Calculations on orthorhombic Co$_3$Ni$_2$PtW$_2$ in Pmm2 (using the Fe$_2$Co$_3$PtNi$_2$ cell parameters) with DFT (PBEsol) yield a bulk modulus B$_0$ of 390 GPa.
With DFT (PBEsol), we obtain for cubic AgAu$_4$La in F$\bar{4}$3m a bulk modulus B$_0$ of 127 GPa.
Calculations on rhombohedral Ga$_3$SSe$_3$ in R$\bar{3}$m with DFT (r2SCAN) yield a bulk modulus B$_0$ of 68 GPa.
Calculations on IrCsS₂ in No. 160 with DFT (PBEsol) yield a bulk modulus B$_0$ of 78 GPa.
Calculations on monoclinic Cd$_3$Cl$_3$Sb in Pm with hybrid DFT (HSE06) yield a bulk modulus B$_0$ of 15 GPa.
Calculations on hcp Fe with DFT (r2SCAN) yield a bulk modulus B$_0$ of 321 GPa. In the lab, Fe (α, Im-3m) shows a bulk modulus of 172 GPa (293 K).
Calculations on orthorhombic Au$_5$Cu$_4$Pd in Cmmm with EAM (force field) yield a bulk modulus B$_0$ of 141 GPa.
Calculations on rhombohedral Cl$_2$Sr$_2$Te in R$\bar{3}$m (using the Sr$_2$TeBr$_2$ cell parameters) with vdW-DF-cx yield a bulk modulus B$_0$ of 17 GPa.
With SevenNet-0 (machine-learned potential), we obtain for orthorhombic CeNi$_3$PdPt in Imma a bulk modulus B$_0$ of 152 GPa.
Calculations on rhombohedral In$_3$S$_6$Sc in R$\bar{3}$ with PET-MAD-S 1.6 (machine-learned potential) yield a bulk modulus B$_0$ of 81 GPa.
Calculations on tetragonal AuCuGa$_2$La in I$\bar{4}$m2 with PET-OMAD-S (machine-learned potential) yield a bulk modulus B$_0$ of 88 GPa.
With MACE-MPA-0 (machine-learned potential), we obtain for Li2CdSiSe3Te in Cm a bulk modulus B$_0$ of 28 GPa.